DFT results

| Compound | Space group | Case | Method | Remark | Result |
|---|---|---|---|---|---|
| Al₅AsInSb₅ | P3m1, #156 | lead atom occupying an aluminum lattice site (PbAl) (site 1 of 5), 1/20 substitution | DD-r2SCANH | doubtful | cell spin magnetic moment 0.000 μB; maximum local spin moment 0.000 μB |
| As₃GaIn₇P₅ | P3m1, #156 | neutral phosphorus vacancy defect (VP) (site 3 of 5), 48 atoms/cell | HLE17 | doubtful | cell spin magnetic moment 0.983 μB |